Calculated properties

Compound & Case & Theory & Remark & Result \\
\hline
SiH(NMe2)3 adsorbed on hydroxylated bixbyite Y2O3(111), with 3.1 bridging OH per nm² & associative (non-dissociative) adsorption at 0.52 nm⁻² & r2SCAN+rVV10 & not checked against measurements & E$_{slab}$+ads − E$_{slab}$ − E$_{ads}$,free -1.30 eV \\
Si(nPr)(OMe)3 adsorbed on amorphous SiO2 with 4.1 Si-CH3 per nm² & associative (non-dissociative) adsorption at 0.69 nm⁻² & rev-vdW-DF2//r2SCAN+rVV10 & not checked against measurements; one small patch, and a learned potential made the glass & E$_{slab}$+ads − E$_{slab}$ − E$_{ads}$,free -0.69 eV \\
TiCl$_{4}$ adsorbed on aminated monoclinic HfO$_{2}$(001), with 3.8 bridging NH$_{2}$ and 3.8 bridging OH per nm² & associative (non-dissociative) adsorption at 0.95 nm⁻² & HSE06-D3//r2SCAN+rVV10 & not checked against measurements; the surface is metastable, as it has a lower form & E$_{slab}$+ads − E$_{slab}$ − E$_{ads}$,free -2.19 eV \\
Ru(C6H6)(chd) adsorbed on Ru(0001) precovered with 5.0 O per nm² & 1.59 nm² cell, chd: 1,3-cyclohexadiene & optB88-vdW//rev-vdW-DF2 & the same calculation in rev-vdW-DF2 missed its lab check on clean surfaces & chemisorption or physisorption energy (negative if bound) -1.59 eV; shift in adsorption energy vs. the clean surface (positive if weaker) 0.06 eV \\
HfI$_{4}$ adsorbed on hydroxylated m-ZrO$_{2}$($\bar{1}$11), 4.5 bridging OH nm⁻² & associative (non-dissociative) adsorption at 0.75 nm⁻² & r2SCAN+rVV10 & not checked against measurements; a bond of the surface opens & E$_{slab}$+ads − E$_{slab}$ − E$_{ads}$,free -3.30 eV \\
atomic Cl adsorbed on Si(111), with one Cl on each top Si atom & coverage of 0.87 nm⁻² & ωB97M-V//r2SCAN+rVV10 & not checked against measurements; a bond of the surface opens & E$_{slab}$+ads − E$_{slab}$ − E$_{ads}$,free -0.26 eV; adsorption energy E$_{ads}$, with ½ E(Cl$_{2}$) as the adsorbate reference 0.99 eV \\
SiCl$_{4}$/α-Al$_{2}$O$_{3}$(0001) adsorption system, bare surface & associative (non-dissociative) adsorption at 0.73 nm⁻² & RPA+rSE@PBEsol//r2SCAN+rVV10 & not checked against measurements; at best metastable, as a reacted form is lower in r2SCAN+rVV10 & E$_{slab}$+ads − E$_{slab}$ − E$_{ads}$,free -0.66 eV \\
acetic acid vapor adsorbed on unpassivated Cu(111) & associative (non-dissociative) adsorption at 1.14 nm⁻² & RPA@PBEsol//r2SCAN+rVV10 & this method missed its lab check & E$_{slab}$+ads − E$_{slab}$ − E$_{ads}$,free -0.35 eV \\